Computed values

hybrid DFT (HSE06) run on Na3TaS4 (I-42m, #121) finished: atomic volume = 28.4 Å^3/atom
DFT (r2SCAN) run on ScSiSe3, silicon-site thallium (Tl_Si) in a sheet, 1 in 8 finished: E_vac − E_CBM = 5.35 eV
DFT-PBEsol run on La2Pd4InGe3 (P-4m2, #115) finished: mean density of states in a window of roughly ±0.4 eV centred on EF = 0.592 states/eV per atom
DFT-PBEsol run on MoPd7 (I4/mmm), (100) surface, 9.7 Å film finished: WF = 4.99 eV
DFT-PBEsol run on InCrO3 (R-3, #148) (remark: without LO-TO splitting) finished: highest optical phonon frequency at Γ = 613 cm⁻¹
hybrid DFT (HSE06) run on Y4Sc3 (1 0 1) (I4/mmm, #139), 13.6 Å film finished: mean density of states in a window of roughly ±0.2 eV centred on EF = 1.267 states/eV per atom
r2SCAN+rVV10 run on Ni2Pd4AgBi (P4/mmm, #123) finished: mean density of states in a window of roughly ±0.4 eV centred on EF = 0.735 states/eV per atom, electron spin polarization in an energy window around EF = -49.12 %, largest local spin magnetic moment μ_spin = 0.633 μ_B, mixing energy relative to Pd6AgBi and Ni6AgBi in the P4/mmm structure = 35.25 meV/atom
DFT (LDA) run on Ca4SnGeTe6 (C2/m) finished: E_f = -1.18 eV per atom
DFT (r2SCAN) run on TiVO4 (P21/m) finished: largest local spin magnetic moment μ_spin = 0.782 μ_B
DFT (r2SCAN) run on ilmenite NiTiO3 (R-3, #148), nickel-site tin (Sn_Ni), 12.5% Sn (remark: not the ground state) finished: cell spin magnetic moment = 12 μ_B, largest local spin magnetic moment μ_spin = 1.616 μ_B
hybrid DFT (HSE06) run on Sr2Ir2CuSi3 (0 1 0) (Amm2, #38), 4.2 Å film (remark: doubtful: it includes the strain energy of another functional's geometry) finished: γ_surf = 1.31 J m-2
DFT (LDA) run on InSbS (C2/m, #12), sheet, 1 layer finished: cleaving energy = 0.25 J m-2
DFT (r2SCAN) run on CsPtF6, (11-20) film, about 8 Å thick (on the ordered crystal's own axes), with Cl for the outermost F finished: WF = 7.36 eV
DFT-PBEsol run on TiWCo8Al2 (P3m1, #156), neutral cobalt vacancy (V_Co) (site 4 of 4), 36-atom cell, from the pure elements finished: formation energy = 1.41 eV
N12 run on SrPdNiZn (11-20) (R3m, #160), 6.4 Å film finished: mean density of states in a window of roughly ±0.2 eV centred on EF = 0.615 states/eV per atom
BLYP run on V2GaC (11-20) (R-3m, #166), 7.3 Å film finished: WF = 3.28 eV